First-principles data

Ga3AlN4 (P-43m), +2% biaxial strain in the (110) plane by PET-OMat-S (machine-learned potential) => ΔE vs. the undeformed cell 11.01 meV atom⁻¹, average in-plane normal stress (+ tensile, − compressive) 7.459 GPa
SnSi2 (I-4m2), -0.8% biaxial strain in the (110) plane by PET-MAD-S 1.6 (machine-learned potential) => ΔE vs. the undeformed cell 1.050 meV atom⁻¹, average in-plane normal stress (+ tensile, − compressive) -0.855 GPa
beta-InSe (No. 194), +1.6% biaxial strain in the (0001) plane by r2SCAN+D4 => ΔE vs. the undeformed cell 3.877 meV atom⁻¹, average in-plane normal stress (+ tensile, − compressive) 1.264 GPa
tetragonal Zn2SSe (No. 115), -0.5% uniaxial strain along [100] by SevenNet-l3i5 (machine-learned potential) => ΔE vs. the undeformed cell 0.123 meV atom⁻¹, uniaxial stress (+ tensile, − compressive) -0.361 GPa